Calculated properties

crystal	symmetry	functional	remark	ΔE_f [eV per atom]	experimental value
SrCa2SSe2	Immm	HSE06	-	-2.24	-
In3P2Sb	P-4m2, #115	WC	doubtful: it includes the strain energy of another functional's geometry	-0.12	-
ScPd4ZnGa2	P4/mmm	PBEsol	-	-0.73	-
Mo2Ru	I4/mmm	LDA	-	0.24	-
CaPb2SnTe4	P2/m, #10	PBEsol	-	-0.66	-
Sc3Sb2S	Immm, #71	optB88-vdW	doubtful: it includes the strain energy of another functional's geometry	-1.31	-
Pb2Cd3STe4	R3m, #160	r²SCAN	-	-0.47	-
ordered VSi0.75Ge0.25	R3, #146	r²SCAN	-	-0.40	-
K3ScNb2O8	P-3m1	r2SCAN+D3(BJ)-ATM	-	-2.84	-
SrSn5Te6	C2/m, #12	r²SCAN	-	-0.53	-
ZrPd2In	Fm-3m, #225	MS2	-	-0.76	-
calcium zirconium oxide	R-3c, #167	PBEsol	-	-3.39	CaZrO3 (perovskite, Pnma): formation enthalpy -1766.9 kJ/mol (298.15 K)
La2YTl3S3TeSe2	P1, #1	TM	-	-1.44	-
TaPt2Se4Te2	C2/m, #12	rVV10	-	-0.29	-
CdZn5S5Se	P3m1, #156	HSE06	-	-0.88	-
CdInBiTe	R3m	PET-OMat-S (machine-learned potential)	-	-0.20	-